Computed values

rMS-RPBEl gives a sheet of Li2HfCl6 an electron affinity of 3.58 eV.
rVV10 gives a 2D form of AuHS [Aem2, orthorhombic] (1 monolayer) an electron affinity of 2.95 eV.
HSE06 gives Sn2SSe2Te(1 1 0) surface [Imm2, orthorhombic] (film 5.4 angstroms in thickness) (remark: doubtful) an electron affinity of 4.52 eV.
PBEsol predicts that the (100) surface of NaO2Cl [C2/c] (11.6 Å film) has an electron affinity of 2.57 eV.
LDA predicts that a sheet of Mo4S5Se2Te [Pm] (1 layer) (remark: doubtful) has an electron affinity of 3.76 eV.
r²SCAN gives the (1 1 0) surface plane of gallium aluminum phosphide (GaAl2P3) [Cmc21, orthorhombic] (film 7.6 angstroms in thickness) an electron affinity of 3.72 eV.
LDA predicts that the (100) surface of TlInSe [C2/m] (5.4 Å film) has an electron affinity of 3.46 eV.
mBEEF gives SrHN(0 0 1) surface [Cmcm, orthorhombic] (film 8.1 angstroms in thickness) an electron affinity of 1.45 eV.
HISS predicts that Ge2STe(0 1 0) surface [P21/m, monoclinic] (film 10.0 angstroms in thickness) has an electron affinity of 3.94 eV.
LDA predicts that InCdPSe(11-20) surface [R3m, rhombohedral] (film 10.5 angstroms in thickness) has an electron affinity of 4.61 eV.
HSE03 gives a 2D form of nickel tantalum fluoride (NiTa2F12) [P-1, triclinic] (1 monolayer) an electron affinity of 4.09 eV.
PBEsol predicts that Ge2Si7C(11-20) surface [R3m, rhombohedral] (film 3.7 angstroms in thickness) has an electron affinity of 4.60 eV.
r²SCAN gives the (11-20) surface plane of strontium osmium oxide (SrOs2O6) [P-31m, trigonal] (film 10.6 angstroms in thickness) (remark: doubtful: the cells may differ in a second way, such as a distortion that only some of them made, so their differences needn't come from the stated change) an electron affinity of 4.57 eV.
PBEsol predicts that the (1 0 0) surface plane of calcium tin oxide (Ca2SnO4) [Pbam, orthorhombic] (film 11.5 angstroms in thickness) has an electron affinity of 3.79 eV.
HSE06 gives the (1 0 0) surface plane of calcium manganese fluoride (CaMnF6) [C2/m, monoclinic] (film 7.8 angstroms in thickness) an electron affinity of 5.55 eV.
HISS+SOC predicts that the (1 1 0) surface plane of gallium tin telluride (Ga2SnTe) [I-42d, tetragonal] (film 10.9 angstroms in thickness) has an electron affinity of 3.83 eV.
r²SCAN predicts that the (100) surface of Rb2HOBr [P21/m] (13.1 Å film) has an electron affinity of 0.66 eV.
r2SCAN+rVV10 predicts that the (110) surface of beta-Co2As2O7 [C2/m] (5.0 Å film) has an electron affinity of 4.96 eV.
r²SCAN predicts that a 2D form of magnesium manganese chloride (MgMn2Cl6) [C2/m, monoclinic] (2 monolayers) (remark: not the ground state) has an electron affinity of 3.90 eV.
r²SCAN predicts that the (11-20) surface of LuCuZnAs2 [P3m1] (8.1 Å film) has an electron affinity of 3.43 eV.
vdW-DF2 predicts that AuSbTe(1 1 0) surface [C2/c, monoclinic] (film 12.6 angstroms in thickness) has an electron affinity of 4.62 eV.
r²SCAN predicts that the (0 1 0) surface plane of indium gallium telluride (InGaTe3) [Cc, monoclinic] (film 6.4 angstroms in thickness) has an electron affinity of 4.51 eV.
HISS predicts that the (1 0 0) surface plane of Rb-Au-Sn compound Rb3AuSn4 [Pmmn, orthorhombic] (film 14.1 angstroms in thickness) has an electron affinity of 2.47 eV.
HISS+SOC gives a sheet of PbGeI4 [C2/m] (1 layer) an electron affinity of 4.04 eV.